DFT results

With LDA, we obtain for a (10-10)-oriented surface of TaMoN2 [No. 164] (9.9 Å film) a density of states N(E) averaged over approximately EF ± 0.2 eV of 0.394 states/eV per atom.
With PBE+D3(BJ), we obtain for 1T-PtSSe (remark: doubtful) a density of states N(E) averaged over approximately EF ± 0.2 eV of 0.149 states/eV per atom.
With rev-vdW-DF2, we obtain for FeCl2 [No. 166] a density of states N(E) averaged over approximately EF ± 0.2 eV of 0.806 states/eV per atom, a mean Fermi velocity ⟨vF⟩ of 1.495 10⁵ m/s, a near-EF spin polarization of -100 % and a largest local magnetic moment (spin contribution) of 3.498 μB. In the lab, it shows an ordered moment of 4.4 μB (hexagonal, for Fe, neutron diffraction).
With vdW-DF-C09, we obtain for Ge2Al2S5 [No. 164] (remark: doubtful) a density of states N(E) averaged over approximately EF ± 0.2 eV of 0.041 states/eV per atom.